Computed values

At the GGA-PBE level, trigonal HgZnTeSe (#156) shows a calculated electronic band gap of 0.0 eV.